Formula  Symmetry  Method  Result
BaLaCuTe3  P21/m, no. 11  r2SCAN+rVV10  mean vibrational wavenumber of the Ba sublattice 81 cm⁻¹; mean vibrational wavenumber of the La sublattice 104 cm⁻¹; mean vibrational wavenumber of the Cu sublattice 89 cm⁻¹; mean vibrational wavenumber of the Te sublattice 96 cm⁻¹
BaDyCuTe3  Cmcm, no. 63  r2SCAN+rVV10  mean vibrational wavenumber of the Ba sublattice 78 cm⁻¹; mean vibrational wavenumber of the Dy sublattice 95 cm⁻¹; mean vibrational wavenumber of the Cu sublattice 102 cm⁻¹; mean vibrational wavenumber of the Te sublattice 104 cm⁻¹
CuSb6O8(SO4)2  P-1  r2SCAN+rVV10  mean vibrational wavenumber of the Cu sublattice 202 cm⁻¹; mean vibrational wavenumber of the Sb sublattice 159 cm⁻¹; mean vibrational wavenumber of the O sublattice 455 cm⁻¹; mean vibrational wavenumber of the S sublattice 656 cm⁻¹
rocksalt vanadium nitride  -  r2SCAN meta-GGA  mean vibrational wavenumber of the V sublattice 217 cm⁻¹; mean vibrational wavenumber of the N sublattice 509 cm⁻¹